Simulation summary

When C32H34N2O2S2 (space group P-1, No. 2) (pressurized to 3 GPa) is calculated with r²SCAN+rVV10 (remark: doubtful), the mean electron mass is 1.62 m_e.

When Fe3In2Si4 (space group Cmcm, No. 63) is calculated with HISS, the theoretical band gap is 0.0 eV.

We ran PET-OMat-S (machine-learned potential) on cubic Cl6K2Sn (biaxially strained by -1% in the (001) plane) and found that its energy relative to the unstrained cell is 0.351 meV/atom and its mean in-plane stress, positive in tension is -0.185 GPa.

When CdBe2S2Se (space group R3m) is calculated with DFT (PBEsol), the density is 4.163 g/cm³, the mean distance to the nearest neighbour is 2.204 Å, the lattice constant a is 3.654 Å, the lattice constant c is 28.31 Å and the mean distance from the Be site to its 4 nearest neighbours is 2.186 Å.

When TiNb2Mo3 (space group Cmmm) is calculated with r2SCAN meta-GGA, the density of states within about 0.2 eV of the Fermi level is 1.045 states/eV per atom.

We ran DFT (PBEsol) on Br4Cs2I2Nb (space group I4/mmm, No. 139) (remark: doubtful: a missing or small moment may come from starting with too little spin, or none) and found that its density of states within about 0.2 eV of the Fermi level is 1.055 states/eV per atom.

When C6H16ClN (space group P31c, No. 159) (pressurized to 0.5 GPa) is calculated with DFT-LDA, the theoretical band gap is 5.6 eV.

We ran DFT (PBEsol) on B3 OZn ([110]–[001] shear strain: +1.12%) and found that its median energy of the optical transitions is 4.826 eV, its energy relative to the unstrained cell is 0.312 meV/atom and its shear stress is 0.716 GPa.

We ran MACE-MPA-0 (machine-learned potential) on Co2PdGeSi2 (space group P4/mmm) (remark: doubtful: it relaxed to a cell whose proportions differ from the given one's by over 8%) and found that its lowest optical phonon at the zone centre (negative if imaginary) is -70.35 cm⁻¹.

When SnIn4Se7 (space group P-3m1) is calculated with BEEF-vdW, the energy of formation is -0.5 eV/atom.

We ran DFT (PBEsol) on Ca2GaTe4 (space group P2_1/m, No. 11) and found that its volume is 29 Å³/atom.

We ran SCAN on AgPPt5 (space group P4/mmm, No. 123) and found that its theoretical band gap is 0.0 eV.

When Pd2S6Sn (space group C2/m, No. 12) (lattice fixed to that of Pd2GeS6) is calculated with DFT (PBEsol), the mean electron mass is 0.62 m_e.

When AlIn5P3Sb3 (space group P3m1, No. 156) is calculated with SevenNet-0 (machine-learned potential), the shear modulus (Hill average) is 13.73 GPa, the Young's modulus (Hill average) is 37.13 GPa, the elastic constant C11 is 61.93 GPa, the elastic constant C12 is 31.72 GPa, the elastic constant C13 is 30.52 GPa and the elastic constant C33 is 68.68 GPa.

When CeCu2Pb2 (space group I4/mmm, No. 139) is calculated with DFT (PBEsol), the net moment is 0.2 μB/atom.

When HfZrAg (space group I4mm) is calculated with DFT (PBEsol), the energy of formation is -0.1 eV/atom.

When Al6Ga2Mn (space group P-62m, No. 189) is calculated with WC (remark: doubtful), the density of states within about 0.2 eV of the Fermi level is 0.339 states/eV per atom.

When CoRh (space group Pnma, No. 62) is calculated with HSE06 hybrid DFT, the theoretical band gap is 0.0 eV.

We ran LDA+SOC on In3S4 (space group Cmmm) and found that its density of states within about 0.2 eV of the Fermi level is 0.136 states/eV per atom.

When MgGa2SnN4 (space group Amm2) is calculated with PET-OMAD-S (machine-learned potential), the volume is 13 Å³/atom.

When tetragonal BiOBr (space group P4/nmm) (-1.5% biaxial strain in the (001) plane) is calculated with mTASK, the mean electron mass is 0.38 m_e.

In the lab, SiO2 (amorphous) shows an electron mass of 0.5 m_e (film, tunnelling effective mass, thermally grown thin oxide, Fowler-Nordheim tunnelling). When SiO2 (space group I41/amd) is calculated with r²SCAN+SOC, the mean electron mass is 0.42 m_e.

We ran r²SCAN+D3(BJ) on GaSbSeTe2 (space group R3m, No. 160) (pressurized to 2 GPa) and found that its lattice constant a is 4.012 Å, its lattice constant c is 28.62 Å, its density is 6.566 g/cm³, its mean distance to the nearest neighbour is 2.813 Å, its shortest distance from Sb to its first shell of neighbours is 2.924 Å and its longest distance from Sb to its first shell of neighbours is 2.949 Å.

We ran MACE-MPA-0 (machine-learned potential) on AgCo6Ni (space group P4/mmm, No. 123) and found that its elastic constant C44 is 110.7 GPa, its Poisson's ratio (Hill average) is 0.297, its longitudinal speed of sound in a polycrystal is 5.619 km/s, its transverse speed of sound in a polycrystal is 3.020 km/s and its elastic Debye temperature is 440.4 K.